According to ωB97X-D3(BJ), gaseous AlMe2(OMe) (name: methoxodimethylaluminium) has a center-to-ligand Al-C separation of 1.943 Å, an Al–O separation of 1.702 Å, a C–Al–C angle of 125 deg, a minimum bond angle θ(C–Al–O) of 117 deg and a largest ∠C–Al–O of 118 deg.

According to ωB97X-D3(BJ), the reactant complex of the gas-phase reaction Al(CH3)3 + Si(OH)3(Si(OH)3) → Al(Si(OH)3)(CH3)2 + Si(OH)3(CH3) (singlet; second reactant: a molecular model of an oxygen vacancy, which is an Si-Si bond; surface modeled: silica) has a length of the Al–C bond that is cleaved in the reaction of 1.98 Å, a Mayer bond order (MBO) of the Al–C bond cleaved during the reaction of 0.99, a length of the Si-Si bond cleaved in the reaction of 2.32 Å, a bond order (Mayer) of the cleaving Si–Si bond of 0.88, a r_Al–Si (bond formed during the reaction) of 3.26 Å and a Mayer bond index of the Al-Si bond that the reaction creates of 0.03.

At the ωB97X-D3(BJ) level, the encounter complex for gas-phase conversion of SiCl(CH3)3 and AlCl3 into SiCl2(CH3)2 and Al(CH3)Cl2 by ligand exchange (S = 0) shows a r_Al–C (bond formed during the reaction) of 3.75 Å and a Mayer bond index of the Al-C bond that the reaction creates of 0.00.

At the ωB97X-D3(BJ) level, the transition state of the gas-phase ligand exchange Ni(CH2CHCH2)Cp + AlH(CH3)2 → NiHCp + Al(CH2CHCH2)(CH3)2 (step 1 of 2 on the singlet surface) (remark: spin-contaminated) shows a r_Al–C (bond formed during the reaction) of 2.43 Å and a Mayer bond index of the Al-C bond that the reaction creates of 0.31.